When zinc-blende ZnSe (space group F-43m) is calculated with PBEsol (partly with r2SCAN force constants), the phonon f<sub>max</sub> is 7.36 THz, the speed of sound of the slow TA branch averaged over all directions is 2.18 km s⁻¹, the fast S-wave velocity V<sub>S1</sub> averaged over propagation directions is 2.63 km s⁻¹ and the direction-averaged v<sub>LA</sub> is 4.47 km s⁻¹. We ran GGA-PBEsol on the band of the scissor of AsH2 bonded to Ge (one mode per cell) at the reacting site after the step AsH3(g) → AsH2* + H* (at two bonded surface atoms (bare Ge and bare Ge)) on otherwise H-terminated Ge(110) (1.4 nm² supercell) (remark: the product may have lower forms) and found that its band position (harmonic approximation) is 916 cm^-1.